First-principles data

the Σ35 (513)[11-2] symmetric tilt grain boundary in fluorite NiSi2 was studied in PBEsol + Landauer transport (remark: the same calculation in r2SCAN missed its lab check on pure metals' clean boundaries; a lower structure may exist), where its specific resistance equals 3.47 fΩ m², its average electron reflection coefficient equals 66.8 % and its G/A (Landauer) equals 0.1928 ×10¹⁵ S/m².
A molybdenum substitutional on zirconium (Mo_Zr) in m-zirconia (total magnetic moment 0 μB for q = +2 and 1 μB for q = +1) was studied in DFT (r2SCAN) (remark: the host also self-traps holes; such barriers missed their lab check, and real ones can be far lower), where its classical barrier to hole trapping by the defect in charge state +1, from configuration-coordinate curves equals 0.24 eV and its Marcus hole-capture barrier, q = +1 equals 0.18 eV.
Within hybrid DFT (HSE06), Cr3Si-type trimolybdenum silicide (remark: not checked against measurements) is found to have a total Fermi surface area, summed over both spins of 31.8 Å⁻², an average carrier speed at the Fermi level of 7.65 ×10⁵ m/s and a Fermi-level DOS per atom of 0.387 states/(eV atom).
An O atom (bonded to 4 In at 2.12 to 2.30 Å) in a-In2O3 (quenched, defect-free, sample ID 3) was studied in r2SCAN with semicore states (remark: such values missed their lab check; a learned potential made the glass), where its C_Q(¹⁷O) equals -1.75 MHz.
Within DFT (r2SCAN), a Ga atom (with a share of the trapped electrons; neighbours O at 1.83, 1.86 and 1.87 Å; nearest metal In at 2.75 Å; 1.43 Å from the defect) at an O vacancy holding one H (charge -1; as H on metal; the missing O was bonded to 1 In, 1 Ga and 1 Zn; nearest metals Ga at 1.4 Å, In at 1.7 Å, Zn at 2.2 Å, Zn at 3.3 Å and In at 3.5 Å) in a-InGaZnO4 (remark: not checked against measurements; a learned potential made the glass; metals trap two of the electrons, and in HSE06 such forms are almost never as stable as charge +1; without the cell's charged background, about 0.2 eV higher per unit of positive charge; with the core hole its sign may differ) is found to have an initial-state Ga 1s binding energy relative to the average for gallium in the defect-free film of 0.04 eV and a Ga 1s binding energy shift without final-state effects, relative to the same atom in the absence of the defect of 0.49 eV.
Within r2SCAN+rVV10, a surface Mo atom (bonded to 10 Mo, and to Al of the adsorbate; level with the adsorbate-free surface's top heavy atom) beside reacted AlMe2Cl (split into C2H6Al (on Mo) and Cl (on Mo)) on bare Mo(110) (coverage 0.89 per nm²) (remark: other products may be lower) is found to have a minimum bond distance r_min(Mo–Mo) of 2.65 Å, an upper end of the Mo–Mo bond-length range of 3.21 Å and a Mo–Al bond length to the adsorbate of 2.68 Å.
The reaction [C4H12NSi]* + Ru(cymene)(chd) → [C4H12NSi]Ru(cymene)* + chd (Ru(cymene)(chd) = (1,3-cyclohexadiene)(p-cymene)ruthenium) at a full inhibitor layer of bis(dimethylamino)dimethylsilane (bound by SiMe2(NMe2)2 + H* → SiC4H12N* + C2H7N; 0.7 per nm²) on methylated amorphous SiO2 (a model of SiOCH), with 2.8 Si-CH3 and 1.4 OH per nm² (1.45 nm² cell, gas at 10 Pa) was studied in transition-state theory on rev-vdW-DF2//r2SCAN+rVV10 (remark: not checked against measurements; from a constrained structure, not a true saddle; one patch of a glass that a learned potential made; the products lie above the transition state; the slab may have a lower form; the top may be a constrained point on the way into the layer; with estimated vibrations), where its decadic logarithm of the rate coefficient in s⁻¹ for reaction out of the adsorbed state at 250 °C equals -10.5.
Within r2SCAN+rVV10, the reaction MoCl4* → MoCl3* + Cl* (further dissociation; following MoCl5 → MoCl4* + Cl*; the grafted Mo is bonded to four W of the surface) on adsorbate-free W(110) (cell cross-section 1.13 nm² parallel to the surface) (remark: not checked against measurements; a structure isn't fully relaxed) is found to have a reverse barrier height E_b,rev of 0.01 eV.